First-principles data

Formula, Symmetry, System, Method, Result, experiment
Ca3GaAs3, Pnma, -, r2SCANh, calculated band gap 1.2 eV, -
copper cadmium aluminum telluride CuCd2AlTe4, I-42m, -, "AMSET without the carriers' screening of phonons (r2SCAN's bands fitted to HSE06's, with spin-orbit coupling)", "Fröhlich scattering fraction for holes in the impurity-free crystal at 900 K 94 %; AMSET peak σS² along the most favorable axis divided by σS² along the least favorable axis at equal p-type doping and 900 K 1.1; peak thermoelectric power factor (PF) for holes along the most favorable axis calculated with AMSET at 900 K 18.9 μW/(cm K²); σ (p = 10¹⁹ cm⁻³, 900 K, AMSET) 26 S/cm; AMSET-calculated mobility at 900 K for a hole concentration of 10¹⁹ cm⁻³ 16 cm2/V·s", -
tin germanide Sn3Ge, P-4m2, -, DFT (r2SCAN), calculated band gap 0.0 eV, -
strontium iridium oxide Sr2IrO5, Pnma, -, DFT (r2SCAN), volume per atom 14 Å^3/atom, -
NaSc2S3, C2/m, spin-orbit: if heavy, anisotropic Eliashberg theory in r2SCAN, "anisotropic Eliashberg Tc with the r2SCAN functional (incl. SOC correction, if any) 0.1 K", -
V5Ge3, I4/mcm, (112) surface, DFT (r2SCAN), work function Φ 4.0 eV, -
ZnBeSi2N4, I-4, "temperature: 300, grain: 1", hybrid DFT (HSE06), "HSE06 BTE lattice thermal conductivity κL in the best-conducting direction at room temperature 62.19 W m⁻¹ K⁻¹; average isotopically pure lattice thermal conductivity at room temperature (BTE, HSE06) 59.17 W m⁻¹ K⁻¹; four-phonon scattering rate normalized to the total rate for heat-carrying phonons at room temperature (BTE at the HSE06 level) 2.0 %; phonon mean free path at which the normalized cumulative κL reaches 0.5 (BTE with HSE06, T = 300 K) 225.6 nm; κ_lat (a axis, 300 K, HSE06 BTE) 49.44 W m⁻¹ K⁻¹; b-axis lattice thermal conductivity at room temperature (HSE06, phonon BTE) 49.44 W m⁻¹ K⁻¹", -
InBeZnCuSe4, I-4, -, DFT (r2SCAN), electronic part of the relative permittivity at the r²SCAN level 7.49, -
ZnMg2Se2S, Cmc21, -, evGW0, calculated band gap 4.5 eV, -
scheelite-type thulium orthovanadate, -, -, DFT (r2SCAN), density ρ 6.94 g/cm3; E_hull (compound itself excluded from the hull) 22 meV per atom, -
rutile zinc(II) fluoride, -, -, DFT (r2SCAN), modulus of rigidity (G) 38 GPa; E 102 GPa, shear modulus 39.4 GPa
NbNi2Al5, I4/mmm, -, r2SCAN+rVV10, modulus of rigidity (G) 99 GPa; E 244 GPa, -
β-Mg3As2, P-3m1, -, r2SCANh, high-frequency dielectric constant 8.51; lowest zone-center optical phonon frequency 114 1/cm; maximum phonon frequency ω_max at Γ (with NAC) 331 1/cm, -
HoCd3Pb intermetallic, Imma, (001) facet, DFT (r2SCAN), surface energy γ 0.7 J m⁻², -
Ge2Te3, C2/m, -, DFT (r2SCAN), volume per atom 39 Å^3/atom, -
TiTe3, P21/m, -, r2SCAN+rVV10, E_form -0.6 eV/atom, -